Computed values

## YNiSn (space group P31m), neutral Ni vacancy (next to 6 Sn and 3 Y), 27-atom cell, from the pure elements
r2SCAN results
defect formation energy: 1.31 eV

## Pu2Ni2Sn (space group P4/mbm), (100) slab, 3.5 Å film
optPBE-vdW results
remark: not the ground state
net moment: 2.20 μB/atom

## Hf6GaBi2 (space group P-62m), neutral Hf-on-Bi antisite, 27-atom cell
rev-vdW-DF2 results
density of states within about 0.4 eV of the Fermi level: 0.631 states/eV per atom

## TiRuFeAl (space group F-43m), (110) slab, 4.2 Å film
r2SCAN results
remark: doubtful
work function: 4.52 eV

## Sc3RhNi2Sn3 (space group P-62m), (10-10) slab, 6.3 Å film
r2SCAN results
work function: 3.78 eV

## Np (space group P4/nmm), Y_Np center (site 2 of 2), 1 in 32
r2SCAN results
substitution energy: 2.25 eV

## ZnTeO3 (space group Pnma)
r2SCAN results
energy of formation: -1.26 eV/atom
experimental value: ZnTeO3 (amorphous): formation enthalpy = -689.6 kJ/mol

## PdNi5 (space group P-6m2), (11-20) slab, 7.6 Å film
vdW-DF-C09 results
theoretical band gap: 0.00 eV